Computed values

[harmonic transition-state theory on rev-vdW-DF2] the reaction CH3CH* → CH3C* + H* on Ru(0001) (remark: this method missed its lab check on barriers): log10 of the forward rate coefficient in s⁻¹ at 200 °C = 13.0, log10 of the forward rate coefficient in s⁻¹ at 300 °C = 13.1, log10 of the forward rate coefficient in s⁻¹ at 400 °C = 13.1, log10 of the site-normalized backward rate constant in s⁻¹ at unit coverages, 300 °C = 5.8
[harmonic transition-state theory on RPBE//rev-vdW-DF2] the reaction AlCl* + H* → Al* + HCl* on Mo(321) (remark: no saddle, and the path may rise further): 200 °C forward rate constant per site at unit coverages, log10(k/s⁻¹) = -10.5, 300 °C forward rate constant per site at unit coverages, log10(k/s⁻¹) = -6.1, 400 °C forward rate constant per site at unit coverages, log10(k/s⁻¹) = -3.0
[harmonic transition-state theory on RPBE//rev-vdW-DF2] dissociation of adsorbed PF into adsorbed F and P on Rh(111): log10 of the forward rate coefficient in s⁻¹ at 200 °C = 1.8, log10 of the forward rate coefficient in s⁻¹ at 300 °C = 3.7, log10 of the forward rate coefficient in s⁻¹ at 400 °C = 5.1, log10 of the site-normalized backward rate constant in s⁻¹ at unit coverages, 300 °C = 9.3
[harmonic transition-state theory on RPBE//rev-vdW-DF2] the reaction CH3CHNHCH3* → CH3CNHCH3* + H* on Ir(111): log10 of the forward rate coefficient in s⁻¹ at 200 °C = 8.1, log10 of the forward rate coefficient in s⁻¹ at 300 °C = 9.0, log10 of the forward rate coefficient in s⁻¹ at 400 °C = 9.6, log10 of the site-normalized backward rate constant in s⁻¹ at unit coverages, 300 °C = 6.7